PBE gives Sn2GeSiO8 (Pm) (remark: doubtful: it includes the strain energy of another functional's geometry) an E − E(P2/m ordering) of 3.112 meV atom⁻¹.